formula	symmetry	case	functional	result
NbTiZr<sub>4</sub>N<sub>6</sub>	No. 156	neutral nitrogen-site vacancy (VN) (site 5 of 6), 48-atom cell, from the pure elements	MACE-MPA-0 (machine-learned potential)	defect formation energy 1.89 eV
WFe<sub>5</sub>Si<sub>4</sub>	-	slab model of the (110) surface, about 8 Å thick (on the ordered crystal's own axes), with Co for the outermost Fe	HSE06	calculated band gap 0.00 eV
(10-10)-oriented InCuPd<sub>2</sub>Sc<sub>4</sub> surface	No. 166	4.1 Å film	PBEsol	work function 3.35 eV
PtBaN	No. 131	neutral nitrogen-site vacancy (VN), 24-atom cell	HSE06	density of states within about 0.4 eV of the Fermi level 0.269 states/eV per atom